{"compound": "perovskite SrTiO3 with 4 Ba for Sr in 8 formula units", "system": "one quasi-random cell, (001) film clamped to the lattice of SrMoO3, space group Cc, pseudocubic axes a ≤ b, single domain at 0 K and fixed strain", "method": "LDA", "remark": "the same calculation in r2SCAN+rVV10 missed its lab check; for one orientation of the dopants; the cell is polar, so this may be a frozen ferroelectric's response; omits the quantum motion that keeps real SrTiO3 non-polar", "ΔD/(ε0 ΔE) normal to the film between E = ±1 MV/cm": 202, "polarisation response to a 1 MV/cm field normal to the film, in the less polarisable sense [μC/cm²]": 15.54, "out-of-plane energy storage density at 1 MV/cm (stiffer polarity) [J/cm³]": 5.53}
{"compound": "a-InGaZnO (In:Ga:Zn = 1:2:1)", "system": "Zn atom (bonded to 4 O at 1.90 to 2.08 Å), quenched sample no. 4, free of defects", "method": "r2SCAN with semicore states", "remark": "such values missed their lab check; a learned potential made the glass", "QCC C_Q for Zn-67 [MHz]": -25.0}
{"compound": "Rh interstitial in a-Ru70Ta30", "system": "inserted into the largest voids, then relaxed, average over sites", "method": "r²SCAN", "remark": "a learned potential made the glass", "net atomic charge of Rh from Bader analysis, saddle point of the easiest hop [e]": -0.73, "volume assigned to rhodium by Bader partitioning at the transition state of the lowest-activation-energy hop [Å3]": 16.4, "magnetic moment on Rh at the transition state for the lowest-energy-barrier hop [μ_B]": 0.0, "minimum Rh–neighbour separation at the saddle point of the most facile hop [angstrom]": 2.44}
{"compound": "gas-phase dissociative electron attachment e⁻ + SiCl3(Me-amd) → SiCl2(Me-amd) + Cl⁻", "system": "Me-amd: N,N'-dimethylacetamidinato", "method": "ωB97M-V//ωB97X-D3(BJ)", "remark": "not checked against measurements", "thermochemical threshold at 0 K [eV]": 1.11}
{"compound": "non-crystalline InGaZnO4 with 6.9 surface OH groups per square nanometer", "system": "MoO2Cl2 adsorbed on a full inhibitor layer of (dimethylamino)trimethylsilane (bound by SiMe3(NMe2) + H* → SiC3H9* + C2H7N; 3.4 per nm²), lateral cell area 1.16 nm², under 10 Pa of gas", "method": "transition-state theory on optB88-vdW//r2SCAN+rVV10", "remark": "not checked against measurements; one patch of a glass that a learned potential made; the slab has a lower form; with estimated vibrations", "log10 θ_mol,eq (fractional, non-reactive) at 400 °C": -10.3}
{"compound": "the gas-phase reaction Hf(NMe2)3(OEt) → Hf(NMe2)3(OH) + C2H4", "method": "CCSD(T)//PBE0-D3(BJ)", "remark": "not checked against measurements", "enthalpy of activation at 298 K (one step) [kJ mol⁻¹]": 280.2}
{"compound": "amorphous SiO2 with 4.1 OH per nm²", "system": "reaction O-H* + SiMe3(NHSiMe3) → O-SiMe2(NHSiMe3)* + CH4 (first ligand exchange), 1.45 nm² cell", "method": "transition-state theory on HSE06-D3(BJ)//r2SCAN+rVV10 with a ωB97M-V cluster correction", "remark": "r2SCAN+rVV10 missed its lab check on barriers; one patch of a glass that a learned potential made", "log10(k/s⁻¹) from the adsorbed state at 100 °C": -7.7, "log10(k/s⁻¹) from the adsorbed state at 200 °C": -3.2, "log10(k/s⁻¹) from the adsorbed state at 300 °C": -0.2, "log10(k/s⁻¹) from the adsorbed state at 400 °C": 1.9}
{"compound": "an isolated pair of neutral I and Ba atoms", "system": "lowest electronic state found, classical scattering by the repulsive part of the potential, by centre-of-mass energy", "method": "scalar-relativistic CCSD(T)", "remark": "not checked against measurements; less sure, as one determinant describes the pair poorly", "σMT(E = 1000 eV) [Å²]": 2.22, "σMT(E = 3000 eV) [Å²]": 1.16}
{"compound": "ZnO", "system": "vacancy–hydrogen defect pair (V_Zn–H_i), charge -1, Cs symmetry, atom: the defect's H, with 1 O as neighbours", "method": "r²SCAN", "remark": "further local modes may be missing", "H···O distance to the nearest acceptor that the O–H bond points toward [angstrom]": 2.51, "O···O distance to the nearest acceptor that the O–H bond points toward [angstrom]": 3.22, "O–H···O bond angle for the closest acceptor that O–H points towards [deg]": 129}
{"compound": "MoSi2", "space_group": "I4/mmm, no. 139", "system": "interstitial aluminum diffusion", "method": "r²SCAN", "remark": "not checked against measurements", "in-plane migration barrier, (001) plane [eV]": 1.01, "upper limit on the migration energy for diffusion in all three dimensions [eV]": 3.46}
{"compound": "SrTiO3/BaZrO3 superlattice (perovskite structure, (001) orientation)", "system": "3 and 1 cation planes in turn, stress-free, space group Pc, pseudocubic axes a ≤ b", "method": "GGA-PBEsol", "remark": "not checked against measurements; the cell is polar, so this may be a frozen ferroelectric's response; omits the quantum motion that keeps real SrTiO3 non-polar", "ionic polarisation using formal charges [μC/cm²]": 20.3}
{"compound": "the third intermediate in the aqueous cleavage of the Si-O bond of SiF3-OAs(OH)2 (a cluster model of arsenic-doped oxide) by acid hydrolysis with H3O⁺", "system": "3 further explicit waters, etchant at 1 mol/L, associative path; at this point: adduct", "method": "ωB97M-V/SMD//B3LYP-D4", "Wiberg bond order (WBO) of the silicon–oxygen bond to the leaving group": 0.46, "IAO partial charge of the central Si [e]": 2.03, "partial charge on the leaving oxygen from intrinsic atomic orbital analysis [e]": -0.79}
{"compound": "barium-doped HfO2 in the polar Pca2_1 phase, Ba on 3.12% of cation sites with compensating V_O on 1.56% of O sites", "system": "(111) layer biaxially strained by -3%, one Hf31BaO63 quasirandom cell, no configurational averaging", "method": "r2SCAN+rVV10", "density [g cm⁻³]": 10.762, "effective frequency of the polar lattice vibrations [cm⁻¹]": 321}
{"compound": "the reaction NO* → N* + O* on Co/Si-terminated CoSi(100)", "method": "harmonic transition-state theory on r2SCAN+rVV10//rev-vdW-DF2", "remark": "the same calculation in rev-vdW-DF2 missed its lab check on barriers; the energy of spin polarization is rev-vdW-DF2's; the slab's lower magnetic state isn't used", "log10 k_fwd (s⁻¹) at 200 °C": 3.0, "log10 k_fwd (s⁻¹) at 300 °C": 4.5, "log10 k_fwd (s⁻¹) at 400 °C": 5.6, "common logarithm of the rate constant of the back reaction in s⁻¹ per site, at 300 °C and unit coverages": -8.8}
{"compound": "gas-phase dissociative electron attachment e⁻ + TaCl4(NEtMe) → TaCl4 + NEtMe⁻", "method": "B2GP-PLYP-D3(BJ)//ωB97X-D3(BJ)", "remark": "not checked against measurements", "thermochemical threshold at 0 K [eV]": 2.93}
{"compound": "amorphous In-Ga-O with In:Ga = 1:1", "system": "O atom (bonded to 3 In and 1 Ga at 1.90 to 2.36 Å), quenched sample no. 1, free of defects", "method": "LAK on r2SCAN geometries", "remark": "such values missed their lab check; a learned potential made the glass", "¹⁷O QCC (C_Q) [MHz]": -3.03}